We ran DFT-PBEsol on LaZnSi (P6₃/mmc, #194) and found that its formation energy per atom is -0.67 eV per atom.
When Ti3Zn2Ge (P4/mmm) is calculated with hybrid DFT (HSE06), the net spin moment is 0.27 Bohr magnetons per atom.
When TiAgCu₄ (F-43m, #216) is calculated with DFT-PBEsol, the mean atomic volume is 12.9 A^3/atom.
When InGa3N4 (Amm2) (-2% biaxial strain in the (001) plane) is calculated with DFT (r2SCAN), the total energy per atom referenced to zero strain is 7.660 meV atom⁻¹ and the direction-averaged in-plane stress σ_ip (positive for tension) is -4.897 GPa.
We ran DFT-PBEsol on RuNiGaMg (Pmmm, #47) and found that its lowest zone-center optical phonon frequency (negative if imaginary) is 114.3 1/cm, its e-ph coupling constant is 0.201 and its electron mean free path (EMFP) at 300 K is 14.53 nm.
When MgTaIr₂ (I4/mmm, #139) is calculated with RPA@r²SCAN, the formation energy per atom is -0.62 eV per atom.
We ran hybrid DFT (HSE06) on CaRhP (P6₃/mmc, #194) (remark: doubtful: it includes the strain energy of another functional's geometry) and found that its formation energy per atom is -1.06 eV per atom.
When GaTaO₄ (Cmmm, #65) is calculated with vdW-DF2, the formation energy per atom is -2.69 eV per atom.